Calculated properties

PBEsol run on Si(001)-2×1 without spectator adsorbates, band of the bend of GeH bonded to three Si (2 modes per cell) at the reacting site before the step H* + H* → H2(g) (at the two atoms of one dimer (Si-H and Ge-H)), cell covering 2.4 square nanometres finished: intensity-weighted band centre (harmonic) = 533 cm^-1
PBEsol run on hydroxylated α-cristobalite SiO2(101) (single silanols, 4.9 OH/nm²), band of the skeletal bend at N bonded to two C and Hf (mixed with the torsion of CH3 bonded to N; Hf-N stretch of N bonded to two C and Hf; one mode per cell) at the reacting site after the step O-Hf(C5H5)(NMe2)2* → O-HfH(C5H5)(NMe2)* + MeN=CH2 (earlier: HfCp(NMe2)3 binds at O-H and loses NMe2 as HNMe2), cell covering 1.6 square nanometres (remark: such values missed their lab check in r2SCAN+rVV10; the product may have lower forms) finished: harmonic frequency = 320 cm^-1
r2SCAN run on 4H-SiC, nearest-neighbor C_{i}–O_{i} pair, 4H polytype, charge +2, Cs symmetry, local vibrational mode: the 6th highest of 6 found about its light atoms, in a phonon gap (remark: its lab check passed, but had no case like this; further local modes may be missing) finished: harmonic vibrational frequency = 661 cm^-1, ω_harm (¹⁶O→¹⁸O at defect O) = 651 cm^-1, harmonic LVM frequency ω with one ³⁰Si instead of ²⁸Si at a distance of 1.74 Å from the defect O atom = 656 cm^-1
PBEsol run on hydroxylated m-HfO2(001) with 7.6 bridging OH/nm², band of the umbrella of CH3 bonded to Si (3 modes per cell) at the reacting site after the step O-H* + SiMe3(NMe2) → O-SiMe3* + HNMe2, cell covering 1.1 square nanometres (remark: such values missed their lab check in r2SCAN+rVV10; the product may have lower forms) finished: intensity-weighted band centre (harmonic) = 1199 cm^-1
RPBE at r²SCAN's lattice run on wurtzite AlN, nearest-neighbor H_{i}–H_{i} pair, charge 0, C3v symmetry, local vibrational mode: the 2nd highest of 3, a rattling of H2 mixed with its rotation, which is far from harmonic, 2-fold degenerate finished: harmonic vibrational frequency = 1299 cm^-1
PBEsol run on (0001) surface of β-Si3N4 bearing 6.0 NH2 and 6.0 NH per square nanometer, band of the symmetric N-C stretch of CH3 bonded to N (mixed with the rock of CH3 bonded to N; 2 modes per cell) at the reacting site after the step N-H* + SiMe2(NMe2)2 → N-SiMe(NMe2)2* + CH4, cell covering 1.5 square nanometres (remark: such values missed their lab check in r2SCAN+rVV10; the product may have lower forms) finished: intensity-weighted band centre (harmonic) = 982 cm^-1
r2SCAN run on zincite (ZnO), nearest-neighbor Cu_{Zn}–H_{i} pair, charge 0, Cs symmetry, local vibrational mode: the 3rd highest of 4, a bend or wag of H across its bond to O finished: harmonic vibrational frequency = 765 cm^-1, ω_harm (¹⁶O→¹⁸O, one O at 0.99 Å from defect H) = 762 cm^-1
rev-vdW-DF2 run on sphalerite-type ZnS(110) with a 2:1 mix of molecular and dissociated (SH + H) H2S, totaling one molecule per surface Zn, band of the rock of SH2 bonded to Zn (mixed with the bend of SH bonded to Zn; the lower in wavenumber of 2 such; 3 modes per cell), cell covering 1.2 square nanometres finished: intensity-weighted band centre (harmonic) = 592 cm^-1
r²SCAN+rVV10 run on hydroxylated (111) facet of bixbyite-structured In2O3 with 3.4 bridged OH groups/nm², gain peak (mostly the O-H stretch of OH bonded to three In) in the infrared difference spectrum (after less before, reacting groups only, field normal to the surface, 20 cm-1 line width) of the step O-H* + MoO2Cl2 → O-MoO2Cl* + HCl, cell covering 1.8 square nanometres (remark: such values missed their lab check in r2SCAN+rVV10; the product may have lower forms) finished: harmonic frequency = 3789 cm^-1
r²SCAN+rVV10 run on Si0.5Ge0.5(100)-(2×1):H (one H bonded to each dimer atom), band of the antisymmetric N-C stretch of CH3 bonded to N (mixed with the skeletal bend at Hf bonded to three N and Si; rock of CH3 bonded to N; 3 modes per cell) at the reacting site after the step Si-H* + Hf(NMe2)4 → Si-Hf(NMe2)3* + HNMe2, cell covering 1.2 square nanometres (remark: one random arrangement of the alloy; the product may have lower forms) finished: intensity-weighted band centre (harmonic) = 1183 cm^-1
PBEsol at r²SCAN's lattice run on alpha-Al2O3, C_{O} center, charge 0, C2 symmetry, local vibrational mode: the only one (remark: its lab check passed, but had no case like this; may lie within the host's longitudinal optical band) finished: harmonic vibrational frequency = 899 cm^-1
ωB97X-D3(BJ) run on gaseous VI3, name: vanadium triiodide finished: ω_1 (harmonic, 6 modes in ascending order) = 38 cm^-1, ω_2 (harmonic, 6 modes in ascending order) = 44 cm^-1, ω_3 (harmonic, 6 modes in ascending order) = 59 cm^-1, ω_4 (harmonic, 6 modes in ascending order) = 160 cm^-1, ω_5 (harmonic, 6 modes in ascending order) = 319 cm^-1, ω_6 (harmonic, 6 modes in ascending order) = 354 cm^-1
RPBE run on 2H-WSe2, nearest-neighbor v_{W}–H_{i} pair, 2H polytype, at the measured lattice, charge -1, C2v symmetry, local vibrational mode: the 3rd highest of 3, a bend or wag of H across its bonds to W and W (remark: the ground state's spin is unsure; may depend on the cell's size and k-points) finished: harmonic vibrational frequency = 761 cm^-1
RPBE at r²SCAN's lattice run on hexagonal GaN, nearest-neighbor Fe_{Ga}–H_{i} pair, charge +1, C3v symmetry, local vibrational mode: the 2nd highest of 3, a bend or wag of H across its bond to N, 2-fold degenerate finished: harmonic vibrational frequency = 788 cm^-1
rev-vdW-DF2 run on hydroxylated β-Ga2O3(010) bearing 5.8 terminal OH and 5.8 μ-OH per nm², band of the bend of OH bonded to two Ga (the 6th highest in wavenumber of 6 such; 2 modes per cell), cell covering 1.4 square nanometres (remark: such values missed their lab check in r2SCAN+rVV10) finished: intensity-weighted band centre (harmonic) = 663 cm^-1
r2SCAN run on diamond-cubic Ge (Fd-3m), P on Ge's site next to interstitial H, at the measured lattice, charge 0, C3v symmetry, local vibrational mode: the 2nd highest of 4, a bend or wag of H across its bond to Ge, 2-fold degenerate (remark: the structure may be metastable in r2SCAN) finished: harmonic vibrational frequency = 772 cm^-1, harmonic vibrational frequency (64-site supercell, single k-point) = 740 cm^-1, harmonic LVM frequency ω after D-for-H substitution at the defect = 547 cm^-1
PBEsol run on pristine Ru(0001) slab, band of the C-H stretch of CH3 bonded to N (the 4th highest in wavenumber of 5 such; 2 modes per cell) at the reacting site after the step Hf(NMe2)4 → Hf(NMe2)3* + NMe2*, cell covering 1.0 square nanometres (remark: such values missed their lab check in r2SCAN+rVV10; the product may have lower forms) finished: intensity-weighted band centre (harmonic) = 2668 cm^-1
r2SCAN run on InGaZnO4 (P2/m), nearest-neighbor Al_{Zn}–O_{i} pair, Ga and Zn ordered in rows, charge -1, C1 symmetry, local vibrational mode: the highest of 5 found about its light atoms (remark: its lab check passed, but had no case like this; further local modes may be missing) finished: harmonic vibrational frequency = 945 cm^-1, harmonic vibrational frequency (84-site supercell, single k-point) = 945 cm^-1, ω_harm (¹⁶O→¹⁸O, one O at 1.78 Å from defect Al) = 941 cm^-1
PBEsol run on hydroxylated MgO(111), with 13.1 bridging OH per nm², band of the O-H stretch of weakly hydrogen-bonded OH bonded to three Mg (3 modes per cell) at the reacting site after the step O-H* + SiMe3(NMe2) → O-SiMe3* + HNMe2, cell covering 0.9 square nanometres (remark: such values missed their lab check in r2SCAN+rVV10; the product may have lower forms) finished: intensity-weighted band centre (harmonic) = 3814 cm^-1